| crystal | space group | system | method | remark | result |
|---|---|---|---|---|---|
| GaN (gallium(III) nitride) | - | Fe_Ga–Zn_Ga, charge -1, spin 5/2, about Cs symmetry, nucleus: Ga with 4 N at 1.94 to 1.95 Å, 3.19 Å from the atom with the most spin, mean of 2 alike, the higher in isotropic coupling's size of 2 such | r²SCAN on HSE06 geometries | - | ⁶⁹Ga quadrupole coupling constant 1.69 MHz; net unpaired spin inside the atomic Voronoi polyhedron 0.009 electrons |
| β-Ga2O3 | C2/m | S on O's site, charge +1, spin 1/2, on the O site with 3 Ga at a mean 1.91 Å, about C1 symmetry, nucleus: Ga with 5 O at 1.92 to 2.12 Å and 1 S at 2.32 Å, 2.32 Å from the atom with the most spin | PBEsol on HSE06 geometries | this charge is never the stable one; the sign means little, as η is near 1 | ⁶⁹Ga quadrupole coupling constant 8.76 MHz |